clean NiAl(110) surface, reaction [C6H6N]* + Ru(EtCp)2 → EtCp* + [C6H6N]Ru(EtCp) (Ru(EtCp)2 = bis(ethylcyclopentadienyl)ruthenium) at a full inhibitor layer of aniline (bound by aniline → C6H6N* + ½ H2; 4.3 per nm²), 0.92 nm² supercell, gas pressure 10 Pa by transition-state theory on rev-vdW-DF2//r2SCAN+rVV10 (remark: not checked against measurements; a structure isn't fully relaxed; a surface atom is drawn up, over an unknown barrier; from a constrained structure, not a true saddle; with estimated vibrations) => log k (base 10, k in s⁻¹) for the surface reaction from the adsorbed state at 250 °C -35.8
amorphous Al₂O₃ with 7.2×10¹⁴ OH/cm², reaction SiPh(OMe)3 → SiPh(OMe)2* + OMe* (with one of the surface's OH pulled off it and onto the Si, so that the unit has no bond to the surface; SiPh(OMe)3 = trimethoxy(phenyl)silane), 2.22 nm² supercell, gas pressure 10 Pa by transition-state theory on rev-vdW-DF2//r2SCAN+rVV10 (remark: this method missed its lab check on sticking probabilities; a higher saddle may lie on the way; one patch of a glass that a learned potential made; the slab has a lower form; with estimated vibrations) => log k (base 10, k in s⁻¹) for the surface reaction from the adsorbed state at 250 °C 2.2
amorphous HfO₂ with adsorbed O-Ru(C₆H₆)(chd·H)* (OH density 6.7 per nm²) from the addition of Ru(C₆H₆)(chd) to O-H* with no gas-phase byproduct, reaction Ru(C6H6)(chd·H)* + H2 → Ru(chd·H)(H2)* + C6H6 (with the co-reactant's H-H bond parted), 1.19 nm² supercell, gas pressure 10 Pa by transition-state theory on rev-vdW-DF2//r2SCAN+rVV10 (remark: not checked against measurements; a lower path may exist; a structure isn't fully relaxed; one patch of a glass that a learned potential made; the saddle may be that of another motion; with estimated vibrations) => log k (base 10, k in s⁻¹) for the surface reaction from the adsorbed state at 250 °C -2.5
clean Ru(0001), reaction [C4H9S]* + Si(OH)(OtBu)3 → OH* + [C4H9S]Si(OtBu)3 (Si(OH)(OtBu)3 = tris(tert-butoxy)(hydroxy)silane) at a full inhibitor layer of butanethiol (bound by BuSH → C4H9S* + ½ H2; 5.7 per nm²), 1.57 nm² supercell, gas pressure 10 Pa by transition-state theory on optB88-vdW//r2SCAN+rVV10 (remark: not checked against measurements; a surface atom is drawn up, over an unknown barrier; an inhibitor lifts off the surface, over an unknown barrier; from a constrained structure, not a true saddle; its electronic state is in doubt; with estimated vibrations) => log k (base 10, k in s⁻¹) for the surface reaction from the adsorbed state at 250 °C -61.0